Task: estimate the r2SCAN meta-GGA result for Pt₃Ni₃Ge₂Si in P6̄2m.
Answer: bulk elastic modulus 204 GPa

Q: What does r2SCAN meta-GGA give for half-Heusler BiPtLu?
A: The bulk elastic modulus is 104 GPa.

Task: estimate the r²SCAN+rVV10 result for Si₃B₁₈As₈Se in P321.
Answer: bulk elastic modulus 62 GPa

Task: estimate the r²SCAN+rVV10 result for GaAgCs₂F₆ in Fm3̄m.
Answer: bulk elastic modulus 58 GPa

Task: estimate the GGA-PBE result for ReTa₂B₆ in P6̄m2.
Answer: bulk elastic modulus 298 GPa

Task: estimate the r2SCAN meta-GGA result for CuRh₂Zr₆ in I4/mcm.
Answer: bulk elastic modulus 128 GPa

Task: estimate the r²SCAN+rVV10 result for LaO2H in I4/mcm.
Answer: bulk elastic modulus 155 GPa

Q: What does r2SCAN meta-GGA give for BiScGd in I4/mmm?
A: The bulk elastic modulus is 63 GPa.

Task: estimate the r²SCAN+rVV10 result for HgZnPo2 in I-42d.
Answer: bulk elastic modulus 41 GPa

Q: What does GGA-PBE give for TiTaNi in Fddd?
A: The bulk elastic modulus is 177 GPa.

Q: What does r2SCAN meta-GGA give for RuSc₂Ge₂ in C2/m?
A: The bulk elastic modulus is 118 GPa.

Task: estimate the GGA-PBE result for CuNi₆B₃ in P6₃mc.
Answer: bulk elastic modulus 212 GPa

Task: estimate the GGA-PBE result for OsBe in Pm-3m.
Answer: bulk elastic modulus 264 GPa

Task: estimate the r²SCAN+U result for ramsdellite MnO2 in Pnma.
Answer: bulk elastic modulus 148 GPa
Measurements on MnO2 (pyrolusite, P42/mnm) find a bulk modulus of 260 GPa (isothermal).

Task: estimate the r²SCAN+rVV10 result for BeI₂ in I4̄2d (no spin).
Answer: bulk elastic modulus 17 GPa

Task: estimate the r²SCAN+rVV10 result for AgP₂ in P2₁/c.
Answer: bulk elastic modulus 78 GPa